Computed values

With HISS, we obtain for CoCuIn in I4mm, No. 107 a DOS within ~0.2 eV of E_F of 0.237 states/eV per atom, an average Fermi velocity of 9.610 10⁵ m/s, a G_Hill of 56.30 GPa, a Young's modulus E in the Hill approximation of 148.4 GPa, a single-crystal elastic constant C11 of 171.3 GPa and a single-crystal elastic constant C12 of 111.4 GPa.

With DFT (r2SCAN), we obtain for Cr3Re4 in I4/mmm, No. 139 (with the lattice vectors of Cr3Mn4) a DOS within ~0.2 eV of E_F of 0.754 states/eV per atom.

With DFT (r2SCAN), we obtain for Gd2NiAl4Si2 in I4/mmm a DOS within ~0.2 eV of E_F of 0.345 states/eV per atom, a spin polarisation near the Fermi level of -13.51 % and a maximum spin magnetic moment on a single atom of 6.857 μB.

With AM05, we obtain for LaO2 in Fm-3m, No. 225 a DOS within ~0.2 eV of E_F of 1.807 states/eV per atom and an average Fermi velocity of 1.716 10⁵ m/s.

Calculations on RhNiAgIr3 in Amm2, No. 38 with DFT-PBEsol yield a DOS within ~0.2 eV of E_F of 1.366 states/eV per atom.

With hybrid DFT (HSE06), we obtain for Ni2In-type MnNiSi a DOS within ~0.2 eV of E_F of 0.262 states/eV per atom, a spin polarisation near the Fermi level of -15.38 % and a maximum spin magnetic moment on a single atom of 4.043 μB.

With WC, we obtain for CrP in I41md, No. 109 a DOS within ~0.2 eV of E_F of 0.992 states/eV per atom and an average Fermi velocity of 2.222 10⁵ m/s.

With DFT-PBEsol, we obtain for Ca2Au2Ga3Al in Cm, No. 8 (under uniaxial strain of +3.6% in the [100] direction, other dimensions fixed) a DOS within ~0.2 eV of E_F of 0.302 states/eV per atom, a strain energy of 9.527 meV atom⁻¹ and a longitudinal stress in uniaxial tension (+) or compression (−) of 4.238 GPa.

With HSEsol+SOC, we obtain for In3Ag2Co2Sb3 in P3m1, No. 156 (uniaxial strain ∥ [1-100]: -1.2%) a DOS within ~0.2 eV of E_F of 0.356 states/eV per atom, a strain energy of 0.567 meV atom⁻¹ and a longitudinal stress in uniaxial tension (+) or compression (−) of -0.771 GPa.

With DFT-PBEsol, we obtain for A15 Mo3Pt in Pm-3n (+2% biaxial strain in the (001) plane) a DOS within ~0.2 eV of E_F of 1.061 states/eV per atom, a strain energy of 20.12 meV atom⁻¹ and a mean in-plane stress σ_∥ (positive = tensile) of 10.46 GPa.

With vdW-DF-C09, we obtain for La2CuSn6 in Amm2, No. 38 ((001)-plane biaxial strain: +3%, cell clamped out of plane) a DOS within ~0.2 eV of E_F of 0.323 states/eV per atom.

Calculations on Co2PtNi3 in P3m1, No. 156 ((0001)-plane biaxial strain: -3.6%, cell clamped out of plane) with DFT-PBEsol yield a DOS within ~0.2 eV of E_F of 1.121 states/eV per atom, a spin polarisation near the Fermi level of -69.06 %, a maximum spin magnetic moment on a single atom of 1.682 μB, an orbital magnetic moment of the most magnetic element of 0.067 μB, a strain energy of 62.02 meV atom⁻¹ and a mean in-plane stress σ_∥ (positive = tensile) of -26.49 GPa.

With DFT (r2SCAN), we obtain for IrCo5 in P-62m (+1.2% shear strain between [1-100] and [0001]) a DOS within ~0.2 eV of E_F of 0.752 states/eV per atom, a spin polarisation near the Fermi level of -65.21 %, a maximum spin magnetic moment on a single atom of 1.930 μB, a strain energy of 0.537 meV atom⁻¹ and a shear stress τ of 1.221 GPa.

With LAK, we obtain for Ni3CuAl6 in P3m1 a DOS within ~0.2 eV of E_F of 0.225 states/eV per atom.

Calculations on Sc2MnCuSi4 in Amm2, No. 38 (-2.4% biaxial strain parallel to (001)) with DFT-PBEsol yield a DOS within ~0.2 eV of E_F of 0.543 states/eV per atom, a strain energy of 18.26 meV atom⁻¹ and a mean in-plane stress σ_∥ (positive = tensile) of -8.604 GPa.

With WC, we obtain for AgPtCuAl5 in P4mm, No. 99 a DOS within ~0.2 eV of E_F of 0.293 states/eV per atom.

With MN15-L, we obtain for L12 TiAl3 in Pm-3m, No. 221 (+0.75% biaxial strain parallel to (001)) a DOS within ~0.2 eV of E_F of 0.544 states/eV per atom and an average Fermi velocity of 5.460 10⁵ m/s.

With DFT (r2SCAN), we obtain for MnNi5Cu2 in I4/mmm, No. 139 (under 12 GPa) a DOS within ~0.2 eV of E_F of 0.517 states/eV per atom, a spin polarisation near the Fermi level of -43.63 % and a maximum spin magnetic moment on a single atom of 3.410 μB.

Calculations on PtTa2S4Se2 in C2/m, No. 12 (uniaxial strain ∥ [010]: +1.2%) with rev-vdW-DF2 yield a DOS within ~0.2 eV of E_F of 0.150 states/eV per atom, a strain energy of 1.356 meV atom⁻¹ and a longitudinal stress in uniaxial tension (+) or compression (−) of 1.918 GPa.

Calculations on Ti5Ru3 in P4/mmm, No. 123 with DFT (r2SCAN) yield a DOS within ~0.2 eV of E_F of 0.678 states/eV per atom.

With DFT-PBEsol, we obtain for CuGe2SSe2 in Imm2, No. 44 a DOS within ~0.2 eV of E_F of 0.346 states/eV per atom.

With DFT-PBEsol, we obtain for IrCu4Al5 in P4/mmm a DOS within ~0.2 eV of E_F of 0.295 states/eV per atom.

With DFT-PBEsol, we obtain for CePtPO in P4/nmm (at 8 GPa) a DOS within ~0.2 eV of E_F of 0.983 states/eV per atom.

Calculations on WCoCu in I4mm, No. 107 with DFT-PBEsol yield a DOS within ~0.2 eV of E_F of 0.675 states/eV per atom and an average Fermi velocity of 1.768 10⁵ m/s.

With HSE03, we obtain for Pd8AgAu in P2/m, No. 10 (with the lattice vectors of Cu8AgAu) a DOS within ~0.2 eV of E_F of 1.138 states/eV per atom.

With DFT-PBEsol, we obtain for Mn2Ga2Si in P-3m1, No. 164 ((0001)-plane biaxial strain: -3%, cell clamped out of plane) a DOS within ~0.2 eV of E_F of 0.660 states/eV per atom, a spin polarisation near the Fermi level of 14.00 %, a maximum spin magnetic moment on a single atom of 1.599 μB, a magneto-crystalline anisotropy energy per atom (positive values indicate an easy axis) of 0.125 meV atom⁻¹, a K_u of 1.540 MJ/m³ and an orbital magnetic moment of the most magnetic element of 0.023 μB.

With OFR2, we obtain for Nb5W4 in I4/mmm, No. 139 (-1% biaxial strain parallel to (001)) a DOS within ~0.2 eV of E_F of 0.772 states/eV per atom, a strain energy of 4.421 meV atom⁻¹ and a mean in-plane stress σ_∥ (positive = tensile) of -3.800 GPa.

With DFT-PBEsol, we obtain for LuNi4Ga2Al in R-3m, No. 166 a DOS within ~0.2 eV of E_F of 0.495 states/eV per atom.

Calculations on AuAg4CuSn4 in Pm, No. 6 (-0.5% biaxial strain parallel to (100)) with DFT-PBEsol yield a DOS within ~0.2 eV of E_F of 0.322 states/eV per atom, a strain energy of 0.089 meV atom⁻¹ and a mean in-plane stress σ_∥ (positive = tensile) of -0.187 GPa.

With DFT (r2SCAN), we obtain for Ta3NbRu3Co in Amm2, No. 38 (applied [100]–[001] shear of +3%) (remark: doubtful: the average over energy may be far from the value at the Fermi level itself, and can even change the other way) a DOS within ~0.2 eV of E_F of 0.803 states/eV per atom.

With BEEF-vdW, we obtain for Ta2Mn4GeSi in P4/mmm a DOS within ~0.2 eV of E_F of 0.878 states/eV per atom and a maximum spin magnetic moment on a single atom of 0.443 μB.

With DFT-PBEsol, we obtain for Mo5Pd in Cmmm, No. 65 a DOS within ~0.2 eV of E_F of 0.924 states/eV per atom.